Computed values

[HISS] chlorine substituting for oxygen in amorphous indium zinc oxide with In:Zn = 1:5, O site, originally CN = 4 with r(O–Zn) = 1.96, 1.99, 2.01, 2.09 Å (remark: a learned potential made the glass; not checked against measurements; one site in one model; one of its charges may have a lower form; the ion has left its site, so it's more like an interstitial near a neutral vacancy; includes a lasting rearrangement of the glass): transition level below conduction band (+1/-1) = -1.09 eV
[DFT-HSE06] interstitial O in amorphous In-Ga-Zn oxide (In:Ga:Zn = 3:1:1), at a site where it rests at charge 0 as a peroxide ion, with O bonded to In at 2.26 Å, In at 2.29 Å, In at 2.31 Å, and O bonded to In at 2.27 Å, In at 2.28 Å (remark: a learned potential made the glass; not checked against measurements, and a related check on crystals missed; the RPA puts such levels lower in energy; one site in one model; includes a lasting rearrangement of the glass): transition level below conduction band (0/-2) = 0.22 eV
[DD-PBE0] O interstitial in an amorphous In-Zn mixed oxide (In:Zn = 1:1 by moles of metal), site whose q = 0 relaxed structure is a peroxide, cation distances 1.96 Å (Zn) and 2.09 Å (Zn) for one O, 2.06 Å (Zn) and 2.13 Å (In) for the other (remark: a learned potential made the glass; not checked against measurements, and a related check on crystals missed; a single hole may be bound too weakly; one site in one model): transition level below conduction band (0/-1) = 0.21 eV, transition level below conduction band (-1/-2) = 1.36 eV, transition level above valence band (0/-1) = 2.33 eV, transition level above valence band (-1/-2) = 1.17 eV
[DFT-HSE06] nitrogen substituting for oxygen in amorphous indium gallium oxide with In:Ga = 1:5, 6-site mean, nearest neighbours of the replaced O: 1 In, 2 Ga (remark: a learned potential made the glass; not checked against measurements, and a related check on crystals missed; a single hole may be bound too weakly): transition level below conduction band (+1/0) = 1.39 eV, transition level below conduction band (0/-1) = 1.11 eV, transition level above valence band (+1/0) = 1.69 eV, transition level above valence band (0/-1) = 1.98 eV
[DD-PBE0] O interstitial in an amorphous In-Zn mixed oxide (In:Zn = 1:3 by moles of metal), site where the defect resides as a peroxide in charge state 0, first O coordinated by Zn (1.94, 2.08, 2.15 Å), second O by Zn (1.99, 2.14, 2.29 Å) (remark: a learned potential made the glass; not checked against measurements, and a related check on crystals missed; a single hole may be bound too weakly; one site in one model; includes a lasting rearrangement of the glass; a lower form of another sort isn't counted): transition level below conduction band (0/-1) = 0.08 eV
[DFT-r2SCAN] Cl on O's site in amorphous Ga-Zn oxide (Ga:Zn = 2:1), at an O site originally bonded to Ga at 1.94 Å, Zn at 1.97 Å, Zn at 1.98 Å, Ga at 2.13 Å (remark: a learned potential made the glass; not checked against measurements; one site in one model): transition level below conduction band (+1/-1) = -0.47 eV
[DD-RSH-CAM] 3R-MoS2, Cl substitutional on S, Wyckoff 3a site, 3-fold coordinated by Mo, mean neighbour distance 2.40 Å (remark: a charge may not be stable; this method missed its lab check): transition level below conduction band (0/-1) = 0.07 eV
[DFT-r2SCAN] interstitial O in amorphous In-Ga oxide (In:Ga = 3:1), at a site where it rests at charge 0 as a peroxide ion, with O bonded to Ga at 2.04 Å, In at 2.14 Å, and O bonded to In at 2.16 Å, In at 2.32 Å, In at 2.40 Å (remark: a learned potential made the glass; not checked against measurements, and a related check on crystals missed; the RPA puts such levels lower in energy; one site in one model; includes a lasting rearrangement of the glass): transition level below conduction band (0/-2) = 0.46 eV